Computed values

hexagonal GaN, Ptᵢ, charge +1, spin 1/2, about C1 symmetry, nucleus: Ga with 4 N at 1.89 to 2.05 Å and 1 Pt at 2.48 Å, 2.48 Å from the atom with the most spin by HSE06 (remark: the isotropic part lacks core polarization) → ⁶⁹Ga isotropic hyperfine coupling -97.6 MHz, b(⁶⁹Ga) (axial hf term, A∥ = a + 2b) -2.53 MHz
Si₂H₆* → 2 SiH₃* reaction on the mixed nickel/silicon-terminated NiSi(111) carrying 1.7 CH₂CHCH₂ nm⁻², slab area 1.16 × 10⁻¹⁴ cm² per cell by RPBE//rev-vdW-DF2 (remark: not checked against measurements; an adsorbed state may be short-lived; it may split as it lands) → ΔEr (each adsorbed species calculated separately) -1.33 eV
the reaction ZrI4* + AlH2* → AlH2I* + ZrI3* on D023-ZrAl3(110) by non-spin-polarized r²SCAN+rVV10//rev-vdW-DF2 in VASP (remark: the same calculation in rev-vdW-DF2 missed its lab check; these minima needn't be the lowest) → ΔE‡_fwd relative to the local minimum adjoining the TS on the reactant side 0.517 eV, reverse Ea from the product-side minimum next to the TS 0.118 eV
MoO(OH)₃(H₂O) + H₃PO₄ = MoO(H₂PO₄)(OH)₂(H₂O)₂ (aqueous), ligand, in any protonation state: phosphate by ωB97M-V/SMD//B3LYP-D4 with 12 explicit outer waters (remark: not checked against measurements, and ωB97M-V/SMD's mean absolute error on binding constants is 2.5 log units) → logarithm of the equilibrium constant (log_10 K) at 25 °C 4.5, ΔrG⦵(25 °C) -25.8 kJ/mol
theta-Al₂O₃ (space group C2/m), (N_O + N_O) complex, charge +1, spin 1/2, on the O site with 3 Al at a mean 1.79 Å and the O site with 3 Al at a mean 1.79 Å, about C2h symmetry, nucleus: N with 1 N at 1.39 Å and 3 Al at 1.99 to 2.04 Å, part of the defect and with the most spin, mean of 2 alike by PBEsol on HSE06 geometries (remark: this charge is never the stable one) → ¹⁴N isotropic hyperfine coupling constant 5.54 MHz, nitrogen-14 anisotropic hyperfine parameter (A∥ − a)/2 18.9 MHz, ¹⁴N nuclear quadrupole coupling constant -4.25 MHz, integrated spin magnetization in the atom's Voronoi volume 0.360 electrons
w-AlN, Au_Al, charge +1, spin 3/2, about C3v symmetry, nucleus: N with 4 Al at 1.89 to 1.93 Å, 3.07 Å from the atom with the most spin by PBEsol on HSE06 geometries → ¹⁴N isotropic hyperfine coupling constant 1.24 MHz, nitrogen-14 anisotropic hyperfine parameter (A∥ − a)/2 0.45 MHz, ¹⁴N nuclear quadrupole coupling constant 0.15 MHz, integrated spin magnetization in the atom's Voronoi volume 0.040 electrons
amorphous indium-gallium oxide (1:5 In:Ga), Ga atom (with a share of the trapped electrons; neighbours O at 1.82, 1.88 and 1.94 Å; nearest metal Ga at 2.48 Å; 1.45 Å from the defect) at an O vacancy (charge 0; the missing O was bonded to 3 Ga; nearest metals Ga at 1.5 Å, Ga at 1.5 Å, Ga at 3.4 Å, Ga at 3.7 Å and Ga at 3.7 Å) by r²SCAN (remark: a learned potential made the glass; includes a lasting rearrangement of the glass) → change in atomic-sphere s occupancy Δns (same atom, with the defect minus without) 0.05
reaction (CH3)2NNH2* → N(CH3)2* + NH2* on Ru(0001) precovered with 1.3 dmbd per nm², 1.59 nm² cell, dmbd: 2,3-dimethylbutadiene by optB88-vdW//rev-vdW-DF2 (remark: the same calculation in rev-vdW-DF2 missed its lab check on clean surfaces' barriers; the clean surface's cell may differ in width) → change in apparent activation energy relative to the clean surface, both measured from the gas phase 0.38 eV
CH₃CH(ads) → CH₃(ads) + CH(ads) on η2-phase CuAl(001), Al/Cu-terminated, Miller indices referred to axes b < c < a by r²SCAN+rVV10//rev-vdW-DF2 (remark: the same calculation in rev-vdW-DF2 missed its lab check) → activation barrier relative to the adsorbed reactant 1.91 eV
HfZrO₄ (space group Pc), (W_Hf + Oᵢ) complex, polar o-phase, alternating Hf and Zr (001) layers, charge state -2, total spin S = 1, near-C1 point symmetry by PBEsol on HSE06 geometries → total spin-up minus spin-down population of the Hf atoms 0.04 electrons, total spin-up minus spin-down population of the O atoms 0.47 electrons, total spin-up minus spin-down population of the W atoms 1.40 electrons, total spin-up minus spin-down population of the Zr atoms 0.09 electrons
monoclinic ZrO₂, (Cl_O + Ta_Zr) complex, charge 0, spin 1, on the O site with 3 Zr at a mean 2.09 Å, about C1 symmetry, nucleus: Ta with 6 O at 2.10 to 2.22 Å and 1 Cl at 2.36 Å, part of the defect and with the most spin by r²SCAN on HSE06 geometries → integrated spin magnetization in the atom's Voronoi volume 1.131 electrons
B₂H₆ on the (111) face of fluorinated bixbyite Y₂O₃ with 3.1 bridging F/nm², associative (non-dissociative) adsorption at 0.52 nm⁻² by ωB97M-V//r²SCAN+rVV10 (remark: not checked against measurements; at best metastable, as a reacted form is lower in r2SCAN+rVV10) → energy of adsorption, negative when adsorption is favorable -0.52 eV
polar orthorhombic HfO₂ (space group Pca2_1) with 3.12% of the cations replaced by Ba and 3.12% by Mo, zero external stress, single Hf₃₀BaMoO₆₄ SQS cell, concerted ferroelectric switching via tetragonal geometry by HSE06 on r²SCAN+rVV10 geometries → calculated E_gap (at the transition state) 3.4 eV
the reactant complex of the gas-phase ligand exchange Zr(CH3)3Cl + Al(CH3)3 → Zr(CH3)4 + Al(CH3)2Cl, singlet by ωB97M-V//ωB97X-D3(BJ) (remark: not checked against measurements) → relative enthalpy at 298 K (vs. separated reactants) -74.4 kJ/mol
an O vacancy with added S near the interface of amorphous Al2O3 on amorphous InGaZn4O7, 0.2 Å into the amorphous Al2O3 from interface 1 by HISS (remark: one site in one model; a metastable level in HSE06; the passivant doesn't stay bonded at the defect; includes a wider rearrangement of the stack; the same calculation in HSE06 missed its lab check) → Et − Ev (+6/+4), a-InGaZn₄O₇ 2.20 eV
MgO (space group Fm3̄m), (Ti_Mg + V_O) complex, charge +1, spin 1/2, about C2v symmetry, nucleus: Ti with 5 O at 2.01 to 2.13 Å, part of the defect and with the most spin by PBEsol on HSE06 geometries (remark: transition-metal guests' couplings missed their lab check; the orbital term is left out, and may be large) → ⁴⁷Ti anisotropic hyperfine coupling b (A∥ = a + 2b) 15.1 MHz
Pd adatom defect in free-standing monolayer GaS by rev-vdW-DF2 → stable charge state at midgap Fermi level 0.00 e
the aqueous reaction H3PO4 + Hf(OH)3(OHfF3) → P(O)(OH)2(OHfF3) + Hf(OH)4, undissociated molecules at 1 mol/L in pure water, no explicit solvent by LC-ωPBE-D3(BJ)/SMD//B3LYP-D4 (remark: checked against only a few measurements) → free energy of reaction ΔGr (T = 25 °C) -1.4 kJ/mol
hexagonal La₂O₃ (space group P3̄m1), (Ge_La + V_O) complex, charge +3, on the O site with 6 La at 2.73 Å and the O site with 4 La at 2.37 to 2.45 Å, atom: Ge with 4 O at 1.78 to 1.80 Å, part of the defect by r²SCAN → ground-state partial charge on germanium from Bader analysis 2.37 e
the fourth transition state in the aqueous cleavage of the Si-Si bond of SiF3-Si(GeH3)3 (a cluster model of SiGe) by OH⁻, 3 further explicit waters, etchant at 1 mol/L, associative path; at this point: H transfer by B3LYP-D4/C-PCM → interatomic distance r(Si-Si) for the bond to the departing group 4.097 angstrom, modulus of the imaginary frequency ωi 757 1/cm
amorphous In-Ga oxide (In:Ga = 1:2), In atom (bonded to 6 O; to 5 O without the defect; 3.08 Å from the defect) at interstitial H (charge -1; as a hydroxyl; nearest metals Ga at 2.3 Å, Ga at 2.5 Å, In at 2.5 Å, Ga at 2.9 Å and In at 3.0 Å) by r²SCAN (remark: such values missed their lab check, which had only other elements; a learned potential made the glass; metals trap two of the electrons, and in HSE06 such forms are almost never as stable as charge +1; includes a lasting rearrangement of the glass) → QCC C_Q for In-115 -277 MHz, electric-field-gradient (EFG) asymmetry η 0.21
dissociation of adsorbed CH₃CH into adsorbed CH₃C and H on the Si/Ti-terminated Ti₅Si₃(0001) surface by harmonic transition-state theory on RPBE//rev-vdW-DF2 (remark: the program warned about an electronic state) → log₁₀ of the forward rate constant kf (s⁻¹) at 200 °C 8.4, log₁₀ of the forward rate constant kf (s⁻¹) at 300 °C 9.2, log₁₀ of the forward rate constant kf (s⁻¹) at 400 °C 9.8, log10 of the site-normalized backward rate constant in s⁻¹ at unit coverages, 300 °C 0.0
Ru₂Al₃ (space group I4/mmm), Ag_Ru by optB86b-vdW on r²SCAN geometries (remark: not checked against measurements) → dissolution energy of Ag with elemental bulk Ag and Ru as reference states 1.41 eV
reaction of NbBr₅ with Si₂Cl₆ to form Nb(SiCl₃)Br₄ and SiBrCl₃ in the gas phase by PW6B95-D3(BJ)//ωB97X-D3(BJ) (remark: not checked against measurements) → enthalpy of activation at 298 K (singlet pathway, from separated reactants) 148.1 kJ/mol